First-principles data

α-cristobalite SiO$_{2}$(101) surface with 4.9 single silanol groups per nm², band of the O-H stretch of OH bonded to Hf and Si (one mode per cell) at the reacting site after the step O-HfBr3* + H2O → O-HfBr2(OH)* + HBr (earlier: HfBr4 binds at O-H and loses Br as HBr), 1.6 nm² cell by GGA-PBEsol (remark: the product may have lower forms) => avg. bond length (stretching bonds) 0.979 angstrom
H-terminated Si(100)-(2×1) (one H per dimer atom), band of the symmetric C-H stretch of CH3 bonded to C (6 modes per cell) at the reacting site after the step Si-H* + Hf(NEt2)4 → Si-Hf(NEt2)3* + HNEt2, 1.2 nm² cell by r2SCAN+rVV10 (remark: the product may have lower forms) => avg. bond length (stretching bonds) 1.093 angstrom, bond-projected interatomic force constant in Cartesian coordinates 29.7 eV/Å²
hydroxylated monoclinic HfO$_{2}$($\bar{1}$11) slab carrying 2.3 bridging and 2.3 terminal OH groups per square nanometer, band of the Hf-N stretch of NH bonded to C and Hf (mixed with the skeletal bend at CH bonded to two C; bend of NH bonded to C and Hf; the higher in wavenumber of 2 such; one mode per cell) at the reacting site after the step OH* + aniline → NHPh* + H2O, 1.3 nm² cell by GGA-PBEsol (remark: the product may have lower forms) => avg. bond length (stretching bonds) 2.133 angstrom
amorphous InGaZnO4 with 6.9 OH per nm², band of the Ga-O stretch of OH bonded to Ga (the lower in wavenumber of 2 such; one mode per cell) at the reacting site before the step O-H* + O-AlMe2* → (O)2AlMe* + CH4 (earlier: AlMe3 monomer binds at O-H and loses Me as CH4), 1.2 nm² cell by GGA-PBEsol (remark: one small patch, and a learned potential made the glass) => avg. bond length (stretching bonds) 1.830 angstrom
β-Si3N4(0001) with 6.0 NH2 and 6.0 NH per nm², band of the antisymmetric Si-N stretch of NH2 bonded to two Si (one mode per cell) at the reacting site before the step N-MoF5* + NH3 → N-MoF4(NH2)* + HF (earlier: MoF6 binds at N-H and loses F as HF; one surface proton had also moved), 1.5 nm² cell by GGA-PBEsol => avg. bond length (stretching bonds) 1.821 angstrom